Compound; Case; Method; Remark; Result
a-SiO2 with 4.1 OH/nm²; reaction O-H* + SiH3(NMe2) → O-SiH3* + HNMe2 (first ligand exchange), 1.45 nm² cell; r²SCAN+rVV10; "not checked against measurements; one patch of a glass that a learned potential made"; "adsorption energy of the reactant before it reacts (negative values mean binding) -0.82 eV; reaction energy from separated reactants to separated products -0.58 eV; best-site reaction energy including product desorption, from separated reactants to separated products (best of the sites found) -0.72 eV; reaction energy ΔE, separated reactants → adsorbed products (before desorption) -1.24 eV; energy needed to release the adsorbed product into the gas phase 0.66 eV"
mono-Cl-terminated Si(100)-(2×1) (one Cl bonded to each dimer atom); "etch step Cl2(g) → Cl (near the surface, with no covalent bond to it) + Cl (on a further Si), with none of the surface's bonds parted (the first reaction of Cl2 near the Si-Ge back bond of (*Ge)SiCl3; once the site has reacted with 2 Cl2; Ge in place of two of the site's Si neighbours), 1.18 nm² cell"; RPBE//r²SCAN+rVV10; "not checked against measurements; includes the strain of a crowded layer"; ΔE_ads before reaction (negative if bound) 0.12 eV